Simulation summary

With rVV10, we obtain for Sn2PtCdO6 (space group Cmmm) (ε_[001] = +1.5%, uniaxial) a density of states within about 0.2 eV of the Fermi energy of 0.077 states/eV per atom. With MS-PBEl, we obtain for Mo2WTaP4 (space group Pmm2) (remark: doubtful: it includes the strain energy of another functional's geometry) an E_f of -0.6 eV/atom. Calculations on TaVCN (space group P-3m1) with PBEsol yield a density of states within about 0.2 eV of the Fermi energy of 0.634 states/eV per atom, a GH of 207.9 GPa, a Young's modulus E in the Hill approximation of 511.4 GPa, a C11 of 537.1 GPa, a C12 of 132.5 GPa and a C13 of 215.7 GPa. Calculations on Ti3C2Ge (space group P63/mmc) with LDA+SOC yield a calculated bandgap energy of 0.0 eV. As measured, Ti3C2Ge (P63/mmc) has a band gap of 0 eV (MAX phase, a metal, no gap).